Q: What does WC give for an isolated sheet of ordered PtS₀.₅Te₀.₅ (-0.5% uniaxial strain along a shortest lattice vector)?
A: The DOS within ~0.2 eV of E_F is 0.556 states/eV per atom.